Compound & Space group & System & Functional & Remark & Result \\
\hline
barium indate(10$\bar{1}$) & C2/c & outermost layer In$_{2}$O$_{3}$, subsurface Ba$_{2}$O$_{2}$, from the bulk band edges & r2SCAN meta-GGA & - & ionization potential (IP) 5.76 eV \\
Ca2SnO4 & Imma & N on O's site, site 8h at 0 0.04 0.25, in the growth that favours it most & r2SCAN with HSE06 band edges & - & formation energy at the VBM for charge state 0 2.92 eV; formation energy at the VBM for charge state -1 5.22 eV \\
monoclinic hafnium oxide & P2$_{1}$/c & complex of an O vacancy and substitutional Sc on the Hf site & HSE06 hybrid DFT & - & (2-/-) level relative to the valence band maximum 5.57 eV; (2-/-) level's depth below the conduction band minimum 0.12 eV \\
Ca$_{2}$TiSnSi$_{2}$O$_{10}$ & P$\bar{1}$ & Ca vacancy & r2SCAN with HSE06 band edges & - & ZPL energy for electron capture by the -1 charge state 3.21 eV; E$_{rel}$ (e⁻ capture at q = -1) 1.56 eV; average phonon energy for electron capture in charge state -1 64 meV; lower-bound estimate of the Huang–Rhys parameter S for electron trapping in charge state -1 24.3; classical barrier height E$_{b}$ for radiationless electron capture at defect charge -1 0.44 eV; emission maximum assuming radiative electron capture by a center of charge -1 1.65 eV \\
cubic yttrium oxide & Ia$\bar{3}$ & vacancy-mediated O self-diffusion, ion charge: -2, path: the easiest & HSE06 on a learned potential's paths & - & migration energy 0.96 eV \\
fergusonite lutetium tantalate & C2/c & substitutional N on the O site, Wyckoff position 8f (0.25, 0.47, 0.22), at the chemical potential limit most favorable to the defect & r2SCAN with HSE06 band edges & - & formation energy at the VBM for charge state +3 -2.05 eV; formation energy at the VBM for charge state +2 -1.00 eV; formation energy at the VBM for charge state 0 2.42 eV; formation energy at the VBM for charge state -1 4.27 eV \\
ZnAlSbTe & R3m & In on Zn's site & r2SCAN+rVV10 with HSE06 band edges & - & (-/+) level relative to the valence band maximum 1.54 eV; (-/+) level's depth below the conduction band minimum 0.51 eV \\
sphalerite zinc telluride & - & substitutional Cl on the Te site & r2SCAN meta-GGA & the host may rearrange around Cl_Te(-1) & metastable (-/0) level relative to the valence band maximum 0.93 eV \\
kesterite CZTSe & - & substitutional Al on the Sn site, defect formation energy minimized over growth conditions & r2SCAN with HSE06 band edges & - & formation energy at the VBM for charge state 0 0.66 eV; formation energy at the VBM for charge state -1 0.69 eV \\
Ti$_{3}$RhN & Cmcm & neutral N vacancy, μ_N at the N-rich limit & r2SCAN meta-GGA & - & ΔE$_{f}$ without atomic relaxation 4.73 eV; change in net magnetisation 0.0 μ_B \\
(Ni$_{x}$Rh$_{1-x}$)$_{2}$Si (x = 0.25) & Pnma & random substitutional alloy & r2SCAN meta-GGA & - & V/N 12.6 Å³/atom \\
K2AuP & Cmcm & - & r2SCAN+rVV10 with HSE06 band edges & - & p-type doping limit above the VBM -0.59 eV; depth of the n-type pinning level below E$_{C}$ -0.41 eV \\
Pr$_{2}$(HPO$_{3}$)$_{3}$·H$_{2}$O & P2$_{1}$/c & - & r2SCAN with HSE06 band edges & only lower bounds & p-type doping limit above the VBM 2.99 eV; depth of the n-type pinning level below E$_{C}$ 2.64 eV \\
barytocalcite barium calcium carbonate & - & Ca interstitial & r2SCAN with HSE06 band edges & further charges may be stable & zero-phonon energy for hole capture at a centre of charge +1 3.53 eV; lattice relaxation energy for hole capture by the +1 charge state 2.26 eV; photoluminescence peak energy for radiative recombination of a valence-band hole with the defect in charge state +1 1.27 eV; full width at half maximum of the emission band at 300 K for hole capture at charge +1 1.09 eV \\
KZn4P3 & R-3m & Sm at the Zn position, Wyckoff position 6c at (0, 0, 0.2) & r2SCAN with HSE06 band edges & - & number of unpaired spins in the +1 charge state (4f electrons not counted) 0.00; number of unpaired spins in the 0 charge state (4f electrons not counted) 1 \\
Ca2Ge & Pnma & Sm on Ca's site, site 4c at 0.15 0.25 0.58, in the growth that favours it most & r2SCAN with HSE06 band edges & - & formation energy at the VBM for charge state +1 -0.29 eV; formation energy at the VBM for charge state 0 0.44 eV \\